optB88-vdW//r²SCAN+rVV10 gives the reaction [CHO2]* + MoCl5 → Cl* + [CHO2]MoCl4 at a full inhibitor layer of HCOOH (bound by HCOOH + OH* → CHO2* + H2O; 4.1 per nm²) on amorphous SiO2 with 4.1 OH per nm² (1.45 nm² cell) (remark: not checked against measurements; an unconfirmed saddle; one patch of a glass that a learned potential made; the slab has a lower form) a transition-state energy referenced to the reactants at infinite separation of 0.07 eV and a barrier height measured from the adsorbed state of 1.10 eV.
PBE0-D3(BJ)//ωB97X-D3(BJ) predicts that the gas-phase ion-pair formation e⁻ + InMe(NiPr2) → InMe⁻ + NiPr2⁺ (rearranged) + e⁻ (remark: not checked against measurements) has a thermochemical onset at 0 K of 5.95 eV.